- lithium barium indium chloride LiBaInCl6 (P312), neutral interstitial H atom (H_{i}), 27-atom cell: HSE06 hybrid DFT calculated largest spacing between adjacent energy levels near the Fermi level 3.079 eV, calculated energy separation between the highest filled and lowest empty states 1.202 eV, net spin magnetisation per cell 1 Bohr magnetons, largest local spin magnetic moment μ_spin 0.361 Bohr magnetons
- barium lanthanum ruthenium oxide Ba2LaRuO6 (P-1), Br at the Ru position (Br_{Ru}), 1 in 4: r2SCAN meta-GGA (remark: not the ground state) lattice constant a 6.039 Å, length of lattice vector b 6.037 Å, lattice parameter c 6.075 Å, mean distance between the dopant and its 6 nearest neighbours 2.003 Å, relative change in mean atomic volume 0.541 %
- Na3MgHP2O8 (P-1), Si at the P position (Si_{P}), 1 in 6: r2SCAN meta-GGA net spin magnetisation per cell 1 Bohr magnetons, largest local spin magnetic moment μ_spin 0.408 Bohr magnetons
- HfTi2C2N (I4mm), (110) surface, 8.8 Å film: optB88-vdW (remark: doubtful: it includes the strain energy of another functional's geometry) surface energy γ 1.67 J/m2